DFT results

Compound & Symmetry & Method & Result & experiment \\
\hline
Cu1 F6 K1 Ni1 & No. 166 & r2SCAN+U & ρ_calc 3.93 g/cm^3; energy relative to the most stable decomposition products 16 meV per atom & - \\
MnTi2O4 & Fd-3m & r2SCAN & ρ_calc 4.56 g/cm^3; energy relative to the most stable decomposition products 39 meV per atom; cohesive energy Ec 6.24 eV/atom; density of states at the Fermi level 0.44 per eV per atom & density 4.37 g/cm³ (spinel, pycnometry) \\
CaCoRh2B2 & Cmmm & r2SCAN & largest atom-resolved magnetic moment 0.58 μB; volume magnetization μ0M 0.00 T; modulus of the electron spin polarization P(EF) 0.0 %; energy by which FM order is favored over the best competing order -7 meV per magnetic atom & - \\
Ba3CaNb2O9 & P-3m1 & r2SCAN & mean atomic volume 14.7 Å³ per atom & - \\